Calculated properties

Compound	Space group	Theory	ΔE(VB1–VB2) [eV]
rubidium fluoride (RbF)	Pm-3m, No. 221	DFT-r2SCAN	0.00
KBiCu2S3	P-1, No. 2	DFT-r2SCAN	0.11
Cs2GeS4	C2/m, No. 12	r2SCAN+rVV10	0.21
MgTa2Ir3Sb3	Cc, No. 9	DFT-r2SCAN	0.11
AgBi2CuO2Se2	P-4m2	DFT-r2SCAN	0.41
Hg3ZrS2Cl6	P-3m1	r2SCAN+rVV10	0.00
TlBiZn2Cl8	R-3, No. 148	r2SCAN+rVV10	0.02
RbAuPo	Pmma, No. 51	r2SCAN+rVV10	0.43
Fr2HgF4	I4/mmm, No. 139	DFT-r2SCAN	0.03
NaAcSe2	R-3m	r2SCAN+rVV10	0.08
silver hexafluorotantalate (AgTaF6)	P42/mcm, No. 132	DFT-r2SCAN	0.02
Si(NH2)2F2	C2/m, No. 12	r2SCAN+rVV10	0.28